Simulation summary

formula & symmetry & case & functional & calculated band gap [eV] \\
\hline
B2 Ca1 O6 Y1 & R-3 & constrained to the BaYB$_{2}$O$_{6}$ lattice & rMS-RPBEl & 0.0 \\